DD-PBE0 on HSE06 geometries run on α-alumina in #167, C at the O position next to C at the O position (CO–CO), charge +1, spin 1/2, about C1 symmetry, nucleus: Al with 5 O at 1.86 to 1.97 Å and 1 C at 2.04 Å, 2.78 Å from the atom with the most spin (remark: the sign means little, as η is near 1) finished: ²⁷Al quadrupolar coupling constant = 3.62 MHz
PBEsol on HSE06 geometries run on wurtzite aluminum nitride, Hf at the Al position next to Hf at the Al position (HfAl–HfAl), charge -1, spin 1/2, about Cs symmetry, nucleus: Al with 4 N at 1.80 to 1.90 Å, 3.2 Å from the atom with the most spin, mean of 2 alike finished: ²⁷Al quadrupolar coupling constant = 3.95 MHz, atomic spin population (Voronoi partitioning) = 0.003 electrons